First-principles data

crystal & space group & method & remark & E_mix (ref. Ga6AsSb5 and In6AsSb5, both Cm) [meV/atom] \\
\hline
GaIn5AsSb5 & No. 8 & PBEsol & doubtful: it includes the strain energy of another functional's geometry & 15.92 \\